compound  symmetry  system  method  remark  result
Ti2Mo2Ru  I4/mmm  -  WC  -  average DOS within approximately ±0.2 eV of the Fermi level 0.499 states/eV per atom
WMo₅N₃  P3m1  under biaxial strain of +3% in the (0001) plane  DFT-PBEsol  -  average DOS within approximately ±0.2 eV of the Fermi level 0.622 states/eV per atom; strain energy per atom 31.69 meV per atom; average in-plane normal stress (+ tensile, − compressive) 12.85 GPa
BiTe  F4̄3m  -  hybrid DFT (HSE06)  -  theoretical energy band gap 0.0 eV
B11 TiAg  P4/nmm  ε = +1.6% along [110], all other strain components zero  rev-vdW-DF2  doubtful  Fermi velocity averaged over the Fermi surface 3.474 10⁵ m/s
C₃₀H₃₆Br₂N₂O₄  P1̄  P = 0.5 GPa  HISS  -  theoretical direct band gap 2.846 eV
Rb2Pb2AsP  R3m  -  SevenNet-l3i5 (machine-learned potential)  -  K_0 20 GPa
Al4GaP5  I-4  -  PET-MAD-S 1.6 (machine-learned potential)  without LO-TO splitting  top zone-centre optical mode 433 1/cm
Ni₃Ir₂PtCu₉  Cm  -  DFT-PBEsol  -  V/N 12 Å3/atom
NbTiSe4  Cmmm  -  hybrid DFT (HSE06)  -  theoretical energy band gap 0.0 eV
Hf₂TiSe₃Te₃  Cm  -  vdW-DF3-opt2  -  average DOS within approximately ±0.2 eV of the Fermi level 0.268 states/eV per atom
Co2PtNi2Al5  P4mm  -  DFT-PBEsol  -  average DOS within approximately ±0.2 eV of the Fermi level 0.516 states/eV per atom
URh₂Ge₂  I4/mmm  uniaxially strained by +1.6% along [100]  hybrid DFT (HSE06)  -  average DOS within approximately ±0.4 eV of the Fermi level 0.322 states/eV per atom; highest spin moment of any atom 2.365 Bohr magnetons
Mn₂Hf₂CSi₂  I4/mmm  non-spin-polarized  DFT-PBEsol  -  theoretical energy band gap 0.0 eV
NbZrGe₂O₈  P4̄2m  -  hybrid DFT (HSE06)  -  average DOS within approximately ±0.4 eV of the Fermi level 0.105 states/eV per atom
SrNbNO2  I4/mcm  -  vdW-DF  -  relative energy vs. the Ima2 polymorph 66.43 meV per atom
Ru₉Pt  P6̄m2  -  WC  -  average DOS within approximately ±0.2 eV of the Fermi level 0.884 states/eV per atom
KSeO4  P-1  -  hybrid DFT (HSE06)  -  theoretical energy band gap 5.4 eV
ZnIrBr6  P3  -  DFT-PBEsol  doubtful: the cells may differ in a second way, such as a distortion that only some of them made, so their differences needn't come from the stated change  total-energy difference E − E(ordered R3̄) -3.599 meV per atom
Nb2IrGa3  R-3m  -  PBEsol+DMFT  -  theoretical energy band gap 0.0 eV
NaZnSb  P4/nmm  under biaxial strain of +1.5% in the (001) plane  DFT (LDA)  -  average DOS within approximately ±0.2 eV of the Fermi level 0.156 states/eV per atom; strain energy per atom 2.733 meV per atom; average in-plane normal stress (+ tensile, − compressive) 1.109 GPa
IrSb  Fm3̄m  -  DFT (LDA)  -  ΔE_f 0.2 eV per atom
PdGeS  Pca2₁  +1.5% biaxial strain in (010), no Poisson relaxation  DFT-PBEsol  -  median optical transition energy 2.038 eV; strain energy per atom 6.808 meV per atom; average in-plane normal stress (+ tensile, − compressive) 4.336 GPa
ordered Cs₀.₅K₀.₅PbAs  P3m1  -  DFT (r2SCAN)  doubtful  m_e* 0.49 m_0
V₆MnCo  Cmmm  P = 7.5 GPa  DFT (r2SCAN)  -  V/N 12 Å3/atom
NpN2  Fm-3m  -  DFT (LDA)  -  net magnetization 0.3 Bohr magnetons per atom
C₆H₄FN₃  Fdd2  -  HSE06+D3(BJ)  -  m_e* 3.87 m_0
GeH₃Cl  Cmc2₁  +2% biaxial strain in (001), no Poisson relaxation  HSE06+BSE  -  E_b (lowest direct exciton) 1.677 eV; lowest bright exciton energy 4.636 eV; refractive index n at 589 nm with electron-hole interaction 1.760
CO2  Pbcn  at 1 GPa  HSE06+D3  doubtful  harmonic average of the effective mass of holes over crystal directions 2.897 m_0
ordered ZrS₀.₅Te₁.₅  Pm  -  hybrid DFT (HSE06)  doubtful: it includes the strain energy of another functional's geometry  ΔE_f -1.2 eV per atom
LaRu₂Si  Cmcm  P = 8 GPa  optPBE-vdW  -  average DOS within approximately ±0.2 eV of the Fermi level 0.652 states/eV per atom
ordered CoZnSn₀.₅Si₀.₅  Amm2  -  MACE-MPA-0 (machine-learned potential)  -  V/N 15 Å3/atom
Cs₃K₂AgSb₂  R3̄m  under biaxial strain of -1.2% in the (101̄0) plane  MACE-MPA-0 (machine-learned potential)  -  V/N 42 Å3/atom